| formula | space group | system | theory | remark | result |
|---|---|---|---|---|---|
| rock-salt PbTe | Fm-3m | Ta substituting for Pb, 1 in 16 | LDA | doubtful: it includes the strain energy of another functional's geometry | substitutional energy 2.86 eV |
| ReSeTe | F-43m | (001) surface, 15.3 Å film | r2SCAN | - | avg. NN distance rNN 2.552 Å; slab thickness between the outermost nuclei 13.44 Å; minimum interatomic distance 2.383 Å |